the interface of β-Al0.25In0.25Ga1.5O3 with β-Al0.75In0.5Ga0.75O3, strained to β-Ga2O3 (010) was studied in a dielectric-dependent hybrid + spin-orbit coupling, where its conduction-band offset (second layer minus the first layer) equals -0.035 eV, its calculated bandgap of the first layer equals 5.016 eV and its calculated bandgap of the second layer equals 4.960 eV.